Compound & Symmetry & Case & Theory & Remark & Result \\
\hline
the reaction NiCl2* → NiCl* + Cl* on Si-terminated NiSi2(111) precovered with 6.1 I per nm² & - & 1.15 nm² cell & optB88-vdW//rev-vdW-DF2 & the same calculation in rev-vdW-DF2 missed its lab check on clean surfaces' barriers; further bonds break past the saddle & energy of the transition state less that on the clean surface, both relative to the gas 0.28 eV \\
OH⁻-mediated Si–Ge bond breaking with N(CH₃)₄⁺ participation in the SiGe model compound Si(GeH₃)₂(OH)-GeH₃ in water & - & 1 M pre-complexed etchant, +3 explicit H2O, associative route & PBE0-D3(BJ)/SMD//B3LYP-D4 & this method missed its lab check; in ωB97M-V/SMD it lies below a neighboring minimum, so is no barrier from that side; the vibrations don't confirm a saddle & Gibbs energy of the second transition state relative to the separated reactants (Si-Ge breaks, 25 °C) 5.6 kJ/mol \\
monoclinic ZrO₂ & P2₁/c, no. 14 & Al_Zr-Ga_Zr, charge -1, spin 1/2, about C1 symmetry, nucleus: O with 1 Ga at 1.91 Å and 2 Zr at 2.13 to 2.19 Å, 2.56 Å from the atom with the most spin & HSE06 hybrid DFT & this charge is never the stable one & net p spin on the atom (in its PAW sphere) 0.063 electrons \\
beta-Si₃N₄ & P6₃/m, no. 176 & Hf_Si-V_N, 3-fold Si-coordinated N site, mean distance 1.73 Å, total magnetic moment 0 μB for q = +1 and 1 μB for q = 0 & DD-r2SCAN & - & transition level above valence band (+1/0) 2.62 eV; transition level below conduction band (+1/0) 4.33 eV \\
OH-terminated α-cristobalite SiO₂(101) bearing 4.9 single Si–OH groups per square nanometer & - & N atom (in a molecule with no bond to the surface; bonded to 3 C and Al) of intact adsorbed AlH3(NMe3), areal coverage of 0.61 per square nanometer & r2SCAN on r2SCAN+rVV10 geometries & - & Bader charge of N (ground state) -1.30 e; Bader charge of N (with the core hole, counting its charge) -1.23 e; adsorbate's gain of Bader electrons with the core hole (which overstates the charge transfer) 0.07 \\
a-In-Ga-O (cation ratio In:Ga = 3:1) & - & 108 O atoms, sample 8, generated by quenching, no defect introduced & LAK on r2SCAN geometries & such values missed their lab check; a learned potential made the glass & mean size of the quadrupole coupling C_Q of ¹⁷O (over all) 3.13 MHz; mean size of the quadrupole coupling C_Q of ¹⁷O (over the 44 bonded to 3 metals) 4.35 MHz; mean size of the quadrupole coupling C_Q of ¹⁷O (over the 63 bonded to 4 metals) 2.24 MHz \\
dissociation of adsorbed TaNI₃ into adsorbed TaI₃ and adsorbed N on the N-terminated (101̄1) surface of ε-TaN & - & - & RPBE//rev-vdW-DF2 & - & activation barrier from the adsorbed reactant 2.65 eV \\
a-Ga-Zn-O (cation ratio Ga:Zn = 1:5) & - & Ga atom (neighbours O at 1.84, 1.89 and 1.91 Å; nearest metal Ga at 2.76 Å; 1.7 Å from the defect) with the most spin in its sphere at an O vacancy (charge +1; the missing O was bonded to 1 Ga and 3 Zn; nearest metals Ga at 1.7 Å, Zn at 2.0 Å, Zn at 2.6 Å, Zn at 2.8 Å and Ga at 3.2 Å) & LAK on r2SCAN geometries & not checked against measurements; a learned potential made the glass; the isotropic part lacks core polarization; this form is never the stable one in HSE06 & isotropic ⁶⁹Ga hyperfine coupling 2054 MHz; principal ⁶⁹Ga hyperfine value (smallest in size) 1976 MHz; principal ⁶⁹Ga hyperfine value (middle in size) 1978 MHz; principal ⁶⁹Ga hyperfine value (largest in size) 2208 MHz \\
gas-phase dissociative ionization e⁻ + GeH3(NMe2) → GeH3 + NMe2⁺ (rearranged) + 2 e⁻ & - & - & r2SCAN-D4//ωB97X-D3(BJ) & not checked against measurements & thermochemical threshold energy at 0 K 8.71 eV \\
interstitial O in amorphous Ga-Zn-O with an Ga/Zn atomic ratio of 5/1 & - & site whose relaxed q = 0 state is a peroxy group, bonds in Å: first O to Ga 1.98 and Zn 2.02, second O to Ga 1.89 and Zn 2.06 & HSE06 (relaxed in HSE06) & a learned potential made the glass; not checked against measurements, and a related check on crystals missed; one site in one model & transition level below conduction band (-1/-2) 2.01 eV; transition level above valence band (-1/-2) 1.40 eV \\
single adatom of Co on Ru(0001) with one quarter of its top-layer sites taken by Pb & - & - & RPBE & the same calculation in r2SCAN+rVV10 missed its lab check on metal adatoms; the adatom is metastable, as it's lower once it enters or rearranges the surface; the added element's arrangement is assumed & adsorption energy from the free atom (negative if bound) -3.250 eV \\
surface-fluorinated monoclinic HfO₂(001) bearing 7.6 bridging fluorine atoms per square nanometer & - & F atom (bonded to 3 Hf of the surface) of reacted F2 (split into 2 × F (on Hf)), areal coverage of 0.95 per square nanometer & PBEsol ΔSCF on r2SCAN+rVV10 geometries & not checked against measurements; one of several forms of this termination; the surface is metastable, as it has a lower form; other products may be lower & core-level F 1s binding-energy shift (relative to F bonded to F in gaseous F2) -5.42 eV \\
wurtzite GaN & - & point defect Bi_Ga, +2 charge state, excluding phonon scattering by free carriers, isotropic average & HSE06 (partly with r2SCAN force constants) + T-matrix and Boltzmann transport & the same calculation in r2SCAN missed its lab check on dopants that give free carriers; the defect's scattering is probably a little low; from a small supercell, whose images affect the defect strongly & lattice thermal conductivity at 300 K (1e17 defects/cm³) 238 W/(m K); lattice thermal conductivity at 300 K (1e18 defects/cm³) 230 W/(m K); lattice thermal conductivity at 300 K (1e19 defects/cm³) 187 W/(m K); lattice thermal conductivity at 300 K (1e20 defects/cm³) 92.7 W/(m K); lattice thermal conductivity at 300 K (1e21 defects/cm³) 30.1 W/(m K) \\
second transition state in the aqueous cleavage of the Zr-O bond of ZrF3-OSi(OH)3 (a cluster model of a silicate of Zr) by HF with H3O⁺ & - & 3 further explicit waters, etchant at 1 mol/L, its parts already together, a path on which the metal first binds the new group; at this point: H transfer & ωB97M-V/SMD//B3LYP-D4 & - & Zr-O Wiberg bond order (bond to the leaving group) 0.73; intrinsic atomic orbital charge on the central Zr 1.87 e; intrinsic atomic orbital charge on the leaving O -0.95 e \\
amorphous In-Zn oxide (In:Zn = 5:1) & - & O atom (neighbours Zn at 2.11 Å (which has 5 O), Zn at 2.16 Å (4 O), In at 2.17 Å (5 O), In at 2.18 Å (3 O); 2.62 Å from the defect) at an O vacancy (charge 0; the missing O was bonded to 2 In and 1 Zn; nearest metals In at 1.2 Å, In at 2.1 Å, Zn at 2.2 Å, Zn at 3.1 Å and In at 3.4 Å), 1 eV broadening, energy scale calibrated to ZnO's measured peak & r2SCAN with a full core hole & not checked against measurements; a learned potential made the glass & peak cross-section of the O K-edge absorption (1st of 5 peaks) 1.01 Mb; peak cross-section of the O K-edge absorption (2nd of 5 peaks) 0.85 Mb; peak cross-section of the O K-edge absorption (3rd of 5 peaks) 0.66 Mb; peak cross-section of the O K-edge absorption (4th of 5 peaks) 0.45 Mb; peak cross-section of the O K-edge absorption (5th of 5 peaks) 0.53 Mb \\
wurtzite GaN alloyed with Be and Si at 8.33% and 8.33% of the cation sites, respectively & - & zero external stress, single Ga₄₀Be₄Si₄N₄₈ SQS cell, concerted ferroelectric switching via layered hexagonal geometry & GGA-PBEsol & not checked against measurements & switching barrier 433.5 meV per formula unit; energy of the reversed state relative to the start, with the dopants left in place -1.7 meV per formula unit; spontaneous polarization (half the charge switched along c) 137.5 μC/cm² \\
hafnon (HfSiO₄) & - & Al_Si-N_O, charge +1, spin 1/2, about C1 symmetry, nucleus: N with 1 O at 1.43 Å, 1 Al at 1.94 Å and 1 Hf at 2.15 Å, part of the defect and with the most spin & HSE06 hybrid DFT & this charge is never the stable one & principal ¹⁴N hyperfine value (smallest in size) -5.25 MHz; principal ¹⁴N hyperfine value (middle in size) -6.97 MHz; principal ¹⁴N hyperfine value (largest in size) 124 MHz; core-polarization part of the isotropic ¹⁴N hyperfine coupling -43.3 MHz \\
the reaction (CH3)2NNH2* → N(CH3)2* + NH2* on Rh(111) precovered with 1.9 (Cp) per nm² & - & 1.57 nm² cell & harmonic transition-state theory on RPBE//rev-vdW-DF2 & may be too fast, as any rise to the separated fragments isn't counted; the reactant is unbound in this method, so this means little & log10 of the forward rate constant in s⁻¹ (200 °C) 9.1; log10 of the forward rate constant in s⁻¹ (300 °C) 9.7; log10 of the forward rate constant in s⁻¹ (400 °C) 10.2 \\
intermediate in the gas-phase ligand-exchange reaction TiF₄ + SnCl₄ → TiClF₃ + SnCl₃F & - & singlet state, old and new bonds both present & ωB97X-D3(BJ) & - & Ti-F distance (bond that the reaction breaks) 2.08 Å; Ti-F Mayer bond order (bond that the reaction breaks) 0.31; Sn-Cl distance (bond that the reaction breaks) 2.65 Å; Sn-Cl Mayer bond order (bond that the reaction breaks) 0.45; Ti-Cl distance (bond that the reaction forms) 2.34 Å; Ti-Cl Mayer bond order (bond that the reaction forms) 0.72 \\
HfZrO4 & Pc & F on O's site next to Sc on Hf's site, polar orthorhombic phase, Hf and Zr in alternate (001) planes, charge -1, spin 1/2, on the O site with 2 Hf and 1 Zr at a mean 2.11 Å, about C1 symmetry, nucleus: Zr with 7 O at 2.02 to 2.30 Å, 3.52 Å from the atom with the most spin & r2SCAN on HSE06 geometries & - & net spin on the atom (in its Voronoi cell) 0.007 electrons \\
wurtzite ZnO & P6₃mc, no. 186 & point defect Co_Zn, q = +1, S = 4/2, n_def = 1×10²⁰ cm⁻³, without phonon–carrier scattering, orientational average & r2SCAN + T-matrix and Boltzmann transport & this method missed its lab check on dopants that give free carriers; the defect's scattering is probably a little low; leaves out scattering by the defect's spin or reorientation; the change in the bonds probably reaches beyond the atoms calculated & reduction of the lattice thermal conductivity at 300 K 9.1 %; added thermal resistivity at 300 K 2.1 m K/kW \\
diamond-cubic Ge & Fd-3m & interstitial Mn, at the measured lattice, charge +1, spin 2, about C3v symmetry, nucleus: Ge with 4 Ge at 2.45 Å, 4.91 Å from the atom with the most spin & HSE06 hybrid DFT & the isotropic part lacks core polarization & principal ⁷³Ge hyperfine value (smallest in size) 3.61 MHz; principal ⁷³Ge hyperfine value (middle in size) 3.94 MHz; principal ⁷³Ge hyperfine value (largest in size) 3.94 MHz \\
Al1 Rh1 & Pm3̄m, no. 221 & vacancy-mediated gallium diffusion, Rh-substitutional, in a pair with V_Rh, rich limits at Δμi = 0 or zero vacancy formation energy, whichever is reached first, without other compounds & RPBE on r2SCAN geometries & the same calculation in r2SCAN missed its lab check; an upper bound; diffusion in real samples may be far faster & activation energy of diffusion with equilibrium vacancies (Rh-rich) 4.49 eV; activation energy of diffusion with equilibrium vacancies (Al-rich) 2.90 eV \\
a 5-atom Ti cluster on monolayer MoS2 & - & lowest form found, unreacted with the surface & rev-vdW-DF2 & the same calculation in r2SCAN+rVV10 missed its lab check; the intact adatom is only metastable; rests on an intact structure that is metastable against reacting with the surface & binding energy per atom against isolated adatoms (positive if bound) 1.23 eV; energy to detach one atom as an isolated adatom 1.66 eV \\
a-In-Zn-O (cation ratio In:Zn = 1:3) & - & Zn atom (bonded to 4 O; 3.10 Å from the defect) at two interstitial H from a split H2 (charge 0; as one H on metal and a hydroxyl; the metals nearest to either H are Zn at 1.6 Å, Zn at 1.7 Å, Zn at 2.5 Å, Zn at 2.5 Å and In at 2.7 Å) & HSE06 on r2SCAN geometries & such values missed their lab check; a learned potential made the glass; includes a lasting rearrangement of the glass & quadrupole coupling C_Q of ⁶⁷Zn 16.4 MHz \\
the reaction Si(CH3)(N(C(CH3)(NCH(CH3)2))(CH(CH3)2))* → SiN(C(CH3)(NCH(CH3)2))(CH(CH3)2)* + CH3* on Co(0001) & - & - & rev-vdW-DF2 & not checked against measurements & reaction energy (each species adsorbed separately) 0.22 eV \\
one zirconium atom on an unsupported 1T-TiS₂ monolayer with two sulfur vacancies, one on each side, at the closest possible distance & - & - & RPBE on r2SCAN+rVV10 geometries & not checked against measurements; the empty opening is metastable; at its deepest site the atom has taken the place of one Ti, which it pushed off; a lower state that displaces an atom of the sheet isn't counted & barrier to pass through the sheet from its deepest site 1.68 eV \\
Au & Fm3̄m, no. 225 & B interstitial at the 60° 1/2⟨110⟩ dislocation, b = 1/2⟨110⟩, ξ ∥ ⟨110⟩, (111) glide plane, defect repeated periodically every 8.7 Å along the line & GGA-PBEsol & the same calculation in r2SCAN missed its lab check in other metals & binding energy to the dislocation (positive if they attract) 0.48 eV \\
SiH₃Cl* → SiH₃* + Cl* on Ni/Si-terminated NiSi(111) with 1.9 acac per nm² & - & 1.54 nm² cell, acac: acetylacetonate & optB88-vdW//rev-vdW-DF2 & the same calculation in rev-vdW-DF2 missed its lab check on clean surfaces' barriers; getting through the layer probably has a higher barrier & activation barrier from the adsorbed reactant 0.34 eV; reverse activation barrier from the separately adsorbed products 1.39 eV; energy of the transition state relative to the gas-phase reactant -0.23 eV \\
Ag:ZrO₂ in the antipolar Pbca phase, 6.25 cation% Ag, with compensating V_O on 4.69% of O sites & - & cell and ions relaxed to zero stress, single Zr₃₀Ag₂O₆₁ SQS cell & r2SCAN+rVV10 & not checked against measurements & calculated band gap (counting any defect levels) 2.87 eV \\
the gas-phase protolysis Ir(CH2CHCHCH2)Cp + N2H4 → Ir(CH2CHCHCH2)(NH2NH) + CpH & - & - & ωB97X-D3(BJ) & - & Ir-C distance (reacting bond in the first reactant) 2.19 Å; Ir-C Mayer bond order (reacting bond in the first reactant) 2.16; Hirshfeld charge on the Ir in the first reactant 0.15 e; H-N distance (reacting bond in the second reactant) 1.02 Å; H-N Mayer bond order (reacting bond in the second reactant) 0.99 \\
amorphous In-Ga-Zn oxide (In:Ga:Zn = 1:1:4) & - & H on metal at an O vacancy holding one H (charge -1; with two electrons trapped on metals) & HSE06 on r2SCAN geometries & such values missed their lab check, which had only other elements; a learned potential made the glass; most sites may ionize in a larger cell; some sites include a lasting rearrangement of the glass; most sites are probably less stable than at charge +1 & size of the quadrupole coupling C_Q of ²H (mean over 22 sites) 0.062 MHz; size of the quadrupole coupling C_Q of ²H (lowest of 22 sites) 0.034 MHz; size of the quadrupole coupling C_Q of ²H (highest of 22 sites) 0.086 MHz; scatter (1σ) of the size of the quadrupole coupling C_Q of ²H (over 22 sites) 0.015 MHz; size of the quadrupole coupling C_Q of ²H (mean over the 5 sites where it's bonded to 1 Ga and 1 Zn) 0.067 MHz; size of the quadrupole coupling C_Q of ²H (mean over the 3 sites where it's bonded to 1 In and 1 Zn) 0.054 MHz \\